1. adsorbed SiH3(NiPr2) on bare Cu(111), molecular adsorbate, areal density 1.14 nm⁻²: vdW-DF2 (remark: the same calculation in r2SCAN+rVV10 missed its lab check; at best metastable, as a reacted form is lower in r2SCAN+rVV10) adsorption energy E_ads (negative = exothermic) -0.50 eV
2. gas-phase dissociative electron attachment e⁻ + GaMe2(AsH3) → GaMe(AsH3)⁻ + CH3: ωB97M-V//ωB97X-D3(BJ) (remark: not checked against measurements) thermodynamic threshold (T = 0 K) 1.53 eV
3. cubic Ta [Im-3m, no. 229], Rh replacing Ta at the coherent twin interface with (112) twin plane, translated along the interface relative to the ideal geometry: r²SCAN (remark: not checked against measurements) segregation energy at the site closest to the fault plane (negative = bound) 0.162 eV, segregation energy at the lowest-energy site near the fault (negative = bound) 0.124 eV
4. Nd-doped wurtzite AlN with Nd on 16.7% of cation sites, zero external stress, random alloy modelled by one Al40Nd8N48 SQS, no domain walls: r2SCAN+rVV10 (remark: this method missed its lab check) piezoelectric coefficient d33 6.3 pm/V, piezoelectric coefficient d31 -3.0 pm/V, piezoelectric coefficient d15 -5.7 pm/V, film piezoelectric modulus d33,f under substrate clamping, along c 4.24 pm/V
5. diamond-cubic Ge [Fd-3m, no. 227], pair made of a F interstitial and the vacancy, at the measured lattice, charge -2, spin 1/2, about C1 symmetry, nucleus: Ge with 4 Ge at 2.46 to 2.49 Å, 4.26 Å from the atom with the most spin: HSE (remark: probably depends on the cell's size; sensitive to the k-mesh) Voronoi atomic spin population ρ 0.034 electrons, net s-electron spin within the atom's projector augmented-wave sphere 0.003 electrons, p-projected spin magnetization within the atom's PAW sphere 0.017 electrons, Nd↑ − Nd↓ in the atom's PAW sphere 0.001 electrons
6. otherwise bare Si(001)-(2×1), reaction H* + H* → H2(g) (recombinative desorption) at facing atoms of two dimer rows (Ge-H and Ge-H), A = 2.36 nm² per surface cell: transition-state theory on r2SCAN+rVV10 (remark: this method missed its lab check on barriers; a bare dimer is flat rather than buckled in some state; a state with two lone dangling bonds may have a lower, spin-polarized form) log10 k (k in s⁻¹) at 400 °C -0.5, log10 k (k in s⁻¹) at 600 °C 2.8, log10 k (k in s⁻¹) at 800 °C 4.8, log10 k (k in s⁻¹) at 1000 °C 6.2
7. SiMe3(OMe) adsorbed on bare α-MoO3(010), molecular adsorbate, areal density 0.77 nm⁻²: r2SCAN+rVV10 in VASP (remark: not checked against measurements; at best metastable, as a reacted form is lower in r2SCAN+rVV10) adsorption energy E_ads (negative = exothermic) -0.36 eV
8. hydrolytic Si–N scission mediated by aqueous H3PO4 in a Si(NHSiH3)2F-NHSiH3 cluster representing silicon nitride, with 3 extra explicit water molecules and 1 M etchant, via an associative route: PBE0-D3(BJ)/SMD//B3LYP-D4 (remark: this method missed its lab check) Gibbs energy of the seventh transition state relative to the separated reactants (H transfer, 25 °C) 10.9 kJ/mol, G(Int7, adduct) − G(separated reactants) at 25 °C 11.8 kJ/mol, Gibbs energy of the eighth transition state relative to the separated reactants (Si-N breaks, 25 °C) 24.5 kJ/mol, ΔG(separated reactants → product complex) at 25 °C -28.5 kJ/mol
9. ZrRhSn [P-62c], r2SCAN structure: HSE06 + Boltzmann transport with a constant relaxation time (remark: the same calculation in r2SCAN missed its lab check on Hall coefficients for a constant mean free path; so anisotropic that a polycrystal's value can lie far from the mean) ordinary Hall coefficient R0 at 295 K in a weak field parallel to a (negative for electron-like carriers) -9.77 ×10⁻¹⁰ m³/C, low-field ordinary Hall coeff. (295 K, B ∥ c, n-type negative) -4.69 ×10⁻¹⁰ m³/C, ordinary ⟨RH⟩ (295 K, B → 0, orientation average) -8.07 ×10⁻¹⁰ m³/C
10. hydrogen substituting for oxygen (H_O) in amorphous InGaZnO4 generated with a cooling rate of 3 K/ps, total charge -1, r(Ga–H) = 1.53 Å, r(H···O) = 2.53 Å to the nearest O: r²SCAN (remark: a learned potential made the glass; this method's wavenumbers just missed their lab check) highest harmonic vibrational frequency of H 2068 1/cm, Bader charge of H -0.46 e
11. aqueous GeCl3-OGeH3 + F⁻ reaction (Ge–O cleavage, GeO2 cluster model), with 3 extra explicit water molecules and 1 M etchant, via an associative route: ωB97M-V/SMD//B3LYP-D4 (remark: this method missed its lab check) relative electronic energy of the pre-reactive complex (separated reactants set to zero) -26.2 kJ/mol, ΔE_elec of TS1 (Ge-F formation) vs. separated reactants -26.3 kJ/mol, first-intermediate (adduct) electronic energy relative to the free reactants -82.6 kJ/mol, electronic energy of the second transition state (formation of the Ge–O bond) with respect to the isolated reactants -68.9 kJ/mol, electronic energy of the adduct intermediate IM2 with respect to the separated reactants -91.9 kJ/mol, electronic energy of the third transition state (3 hydrogen transfers) with respect to the isolated reactants -61.2 kJ/mol
12. a-In–Ga–Zn–O with cation ratio In:Ga:Zn = 2:1:3, Zn atom (bonded to 6 O; 2.50 Å from the defect) at interstitial H (charge -1; as a hydroxyl; nearest metals Zn at 2.5 Å, Zn at 2.5 Å, Zn at 2.6 Å, In at 2.7 Å and In at 2.7 Å): LAK on r2SCAN geometries (remark: such values missed their lab check; a learned potential made the glass; metals trap two of the electrons, and in HSE06 such forms are almost never as stable as charge +1; includes a lasting rearrangement of the glass) C_Q (e²qQ/h) of ⁶⁷Zn -11.5 MHz
13. perovskite cell of 8 SrTiO3 units with 6 of its strontium atoms replaced by barium, single SQS, zero stress, space group Cm, pseudocubic a ≤ b ≤ c: r2SCAN+rVV10 (remark: this method missed its lab check; the cell is polar, so this may be a frozen ferroelectric's response; omits the quantum motion that keeps real SrTiO3 non-polar) soft phonon frequency for polarization along a 163 1/cm, soft-mode frequency (E ∥ b) 165 1/cm, frequency of the soft mode polarized along c 165 1/cm, Δε_soft/ε_ion along a 0.44, relative contribution of the soft mode to the lattice dielectric constant along b 0.18, soft-mode fraction of the ionic dielectric constant along c 0.18
14. gaseous bis(bis(trimethylsilyl)amido)tin (Sn(hmds)2), Si atom (bonded to N and 3 C; one of 4 alike), isolated molecule: r2SCAN on r2SCAN+rVV10 geometries Bader atomic charge q(Si) in the electronic ground state 2.86 e, Bader charge of Si with the core hole (hole charge included) 2.19 e, spread of initial-state Si 2p3/2 binding-energy shifts over like sites (maximum minus minimum) 0.06 eV
15. Si/Ti-terminated Ti5Si3(0001) with one Ti atom 0.2 Å below the surface replaced by Al: BEEF-vdW on rescaled rev-vdW-DF2 geometries (remark: the same calculation in rev-vdW-DF2 missed its lab check on pure metals; reference state: run without spin, though it may be magnetic) segregation energy E_seg with respect to the same type of site at a depth of 5.1 Å (negative if this site is favoured) -1.09 eV
16. gas-phase reaction RhH(PF3)4 → RhH(PF3)3 + PF3: a collision-limit estimate on PBE0-D3(BJ) with Lindemann falloff (remark: not checked against measurements) log10 of the upper-bound rate coefficient in s⁻¹ (300 °C, 100 Pa N2 buffer gas) 6.5
17. a free-standing (111) film of 3 cation layers cut from cubic (Fm-3m) HfO2, bare, held to its symmetry: r2SCAN+rVV10 (remark: not checked against measurements; keeps its phase only while its symmetry is held) surface formation energy (mean of both faces) 1.3 J/m^2, E − E(bulk monoclinic P21/c) 818.8 meV per cation, ΔE above the lowest-energy configuration found for the same film 11 meV per cation, unsigned vacuum potential jump ΔV_vac between opposite faces 0.00 eV
18. Ni + Sb system (two neutral atoms in free space), lowest electronic state found, classical scattering, repulsive part of the potential, vs. center-of-mass energy: scalar-relativistic PBE0 (remark: not checked against measurements) transport cross-section σtr at E = 100 eV 4.32 Å², transport cross-section σtr at E = 300 eV 2.79 Å², transport cross-section σtr at E = 1000 eV 1.51 Å², transport cross-section σtr at E = 3000 eV 0.805 Å²
19. tetragonal (P42/nmc) ZrO2 with La on 12.5% of the cation sites, Ge on 6.25% of the cation sites and compensating vacancies on 3.12% of the O sites, stress-free, one quasi-random Zr26La4Ge2O62 cell: r²SCAN (remark: the same calculation in r2SCAN+rVV10 missed its lab check; the tetragonal cell is distorted, and is tetragonal only on average) mean static dielectric constant at fixed strain 35.1, lowest principal static dielectric constant at constant strain 29.9, ε2^S (static, ε1^S ≤ ε2^S ≤ ε3^S, principal values) 35.7, maximum principal value of the clamped static dielectric tensor (constant strain) 39.6
20. bare Mo(110), reaction Ru(EtCp)2 → Ru(EtCp)* + EtCp* (Ru(EtCp)2 = bis(ethylcyclopentadienyl)ruthenium), 1.12 nm² cell: rev-vdW-DF2//r2SCAN+rVV10 (remark: r2SCAN+rVV10 missed its lab check on barriers; a higher saddle may lie on the way; crowded by its periodic images; the adsorbed molecule has a nearly broken bond) barrier height measured from the adsorbed state 0.85 eV
21. amorphous ZrSiO4 network, one He atom, transition state at the bottleneck of one cell, in a ring of 2 Zr, 3 Si and 5 O atoms, centered 1.96 Å from the nearest atom of the unperturbed glass, shortest contact He–O 2.18 Å: r2SCAN+rVV10 (remark: a learned potential made the glass) harmonic vibrational frequency of the guest's highest mode with the glass atoms frozen 640 1/cm, 2nd highest harmonic eigenfrequency of the guest with the glass immobilised 440 1/cm
22. gas-phase dissociation InEt2(hmds)⁻ → InEt(hmds) + C2H5⁻, hmds: bis(trimethylsilyl)amido: ωB97M-V//ωB97X-D3(BJ) (remark: not checked against measurements) ΔE_diss(0 K) 3.40 eV
23. the Al vacancy on Al/Zr-terminated L12 Al3Zr(100), ideal cut, lowest-energy termination: r²SCAN (remark: this method missed its lab check on pure metals' adatoms; may include the magnetism of the slab's underside; uses lower magnetic states in which it wasn't relaxed) barrier height for migration 2.64 eV, activation energy Q for diffusion, formation plus migration, at exact stoichiometry and 300 °C 4.28 eV
24. wurtzite Al0.75Sc0.25N with Si on 6.25% of the cation sites and compensating vacancies on 2.08% of the cation sites, (0001) film at +1% biaxial strain, one quasi-random Al32Sc12Si3N48 cell: r2SCAN+rVV10 mean basal-plane Born effective charge of N (⊥ c) -2.70 e, Z*33(N), mean, with axis 3 along c -2.87 e
25. gas-phase dissociative ionization e⁻ + AlMePh → AlMe⁺ + Ph + 2 e⁻: ωB97M-V//ωB97X-D3(BJ) (remark: not checked against measurements) thermodynamic threshold (T = 0 K) 9.94 eV
26. w-AlN, Al-site Mg, defect charge of -1: r²SCAN ⟨q_Bader⟩ over 3 N atoms at 2.0 Å from the defect centre -2.37 e, net Bader charge of one nitrogen atom located 2.1 Å from the centre of the defect -2.38 e, net Bader charge of one nitrogen atom located 3.1 Å from the centre of the defect -2.40 e, ⟨q_Bader⟩ over 11 Al atoms at 3.1 Å from the defect centre 2.40 e
27. alpha-cristobalite SiO2 (101) surface, single silanol coverage 4.9 /nm², reaction O-H* + Si(nPr)(OMe)3 → O-Si(OMe)3* + C3H8 (first ligand exchange), A = 1.63 nm² per surface cell: r2SCAN+rVV10 TS distance between the H and C atoms that become bonded 1.34 Å, TS distance between the Si and O atoms that become bonded 1.89 Å, d(O–H) at the TS (bond cleaved) 1.25 Å, d(Si–C) at the TS (bond cleaved) 2.09 Å, lower bound on the imaginary frequency of the transition state 1069 1/cm
28. gaseous FeF⁻, quintet, anion of: iron monofluoride: ωB97X-D3(BJ) zero-point energy correction 0.033 eV, harmonic vibrational wavenumber 527 1/cm
29. the reaction Ru(acac)3(g) + 3/2 Al(CH3)3(g) → Ru(s) + 3/2 Al(acac)(CH3)2(g) + 15/4 C2H4(g) + 3/2 CO2(g), acac: acetylacetonate: rev-vdW-DF2 (remark: this method missed its lab check, putting depositions too far uphill) electronic reaction energy ΔEr -1.26 eV, free energy change of the reaction at 200 °C, 1 bar of each gas -4.45 eV, free energy change of the reaction at 300 °C, 1 bar of each gas -5.06 eV, free energy change of the reaction at 400 °C, 1 bar of each gas -5.66 eV
30. ligand redistribution AlF3(g) + AlH(CH3)2(g) → AlHF2(g) + Al(CH3)2F(g): collision theory for hard spheres 5 Å across (remark: not checked against measurements; no saddle was found, and the real rate may be far lower; the pair may be trapped as a complex) log10 of an upper limit on the rate constant (cm³ molecule⁻¹ s⁻¹) at 100 °C in the high-pressure limit -9.4, log10 of an upper limit on the rate constant (cm³ molecule⁻¹ s⁻¹) at 200 °C in the high-pressure limit -9.4, log10 of an upper limit on the rate constant (cm³ molecule⁻¹ s⁻¹) at 300 °C in the high-pressure limit -9.3, log10 of an upper limit on the rate constant (cm³ molecule⁻¹ s⁻¹) at 400 °C in the high-pressure limit -9.3
31. Ti adatom on suspended single-layer 1H-MoS2 with a single Re_Mo substitution: HSE06+rVV10 on r2SCAN+rVV10 geometries (remark: not checked against measurements) through-sheet diffusion barrier from where the atom lands 1.25 eV
32. In-Ga-O in the amorphous phase (In:Ga at. ratio 1:2), O atom (bonded to 1 In and 2 Ga; to 1 In and 3 Ga without the defect; 3.58 Å from the defect) at interstitial H (charge +1; as a hydroxyl; nearest metals Ga at 2.5 Å, Ga at 2.6 Å, In at 2.7 Å, Ga at 2.7 Å and In at 2.9 Å): r²SCAN (remark: not checked against measurements; a learned potential made the glass; includes a lasting rearrangement of the glass; without the cell's charged background, about 0.2 eV higher per unit of positive charge; with the core hole its sign may differ) O 1s BE shift (initial state only) vs. mean O BE of the defect-free film -0.20 eV, initial-state O 1s core-level binding energy shift relative to the same atom in the defect-free structure 0.04 eV